First-principles data

According to DLPNO-CCSD(T)/CBS//B3LYP-D4 plus ωB97M-V/SMD solvation, rupture of the silicon–oxygen bond of the low-k organosilicate model compound Si(CH<sub>3</sub>)<sub>2</sub>(OH)-OH by the HF<sub>2</sub>⁻ anion in an aqueous medium (microsolvated by 3 extra waters, 1 mol/L etchant, associative route, not the most favorable path found) (remark: this method missed its lab check) has a Gibbs energy barrier at 25 °C (largest rise from the reactants or any minimum reached first) of 67.2 kJ/mol.
At the ωB97M-V/C-PCM//B3LYP-D4 level, F⁻-promoted Si–O bond hydrolysis of the SiO<sub>2</sub> cluster model Si(OSiH<sub>3</sub>)<sub>2</sub>(OH)-OSiH<sub>3</sub> in water (3 additional explicit water molecules, 1 M etchant, associative mechanism) (remark: this method missed its lab check) shows a Gibbs energy barrier at 25 °C (largest rise from the reactants or any minimum reached first) of 63.0 kJ/mol and a log10 of the Eyring rate per bond in s⁻¹ (25 °C, 1 mol/L of etchant) of 1.8.